SevenNet-0+D3(BJ) (machine-learned potential) gives tetragonal YLuPAsO8 (space group I-4m2, tetragonal) a cell volume per atom of 12.3 Å³ per atom.